Computed values

Crystal & Symmetry & System & Functional & Remark & Result \\
\hline
monoclinic VMoSe$_{4}$ & Cm & - & HSE06+D3(BJ) & - & density of states N(E) averaged over approximately E$_{F}$ ± 0.2 eV 0.329 states/eV per atom \\
tetragonal NpPd$_{2}$Si$_{2}$ & I4/mmm & +2.4% equibiaxial strain in (110) & PBEsol+SOC & not the ground state & density of states N(E) averaged over approximately E$_{F}$ ± 0.2 eV 1.471 states/eV per atom; largest local spin magnetic moment μ$_{spin}$ 3.125 μB; maximum absolute m$_{orb}$ over all atomic sites 3.096 μB \\
tetragonal BaTi$_{2}$ZrO$_{6}$ & P4/mmm & - & DFT-PBEsol & - & density of states N(E) averaged over approximately E$_{F}$ ± 0.2 eV 0.473 states/eV per atom \\
TiSnS2Se2 & C2/m & - & DFT (LDA) & - & density of states N(E) averaged over approximately E$_{F}$ ± 0.2 eV 0.271 states/eV per atom \\
HfZrSnTe6 & P3m1 & - & r²SCAN+rVV10 & - & density of states N(E) averaged over approximately E$_{F}$ ± 0.2 eV 0.214 states/eV per atom \\
monoclinic CoNiCu$_{4}$Al$_{4}$ & Cm & - & AM05 & - & density of states N(E) averaged over approximately E$_{F}$ ± 0.2 eV 0.539 states/eV per atom \\
tetragonal Ba$_{2}$AgMg$_{4}$Al$_{3}$ & P$\bar{4}$m2 & - & DFT-PBEsol & - & density of states N(E) averaged over approximately E$_{F}$ ± 0.2 eV 0.626 states/eV per atom \\
orthorhombic ZrW$_{2}$C$_{2}$ & Immm & - & rev-vdW-DF2 & - & density of states N(E) averaged over approximately E$_{F}$ ± 0.2 eV 0.468 states/eV per atom \\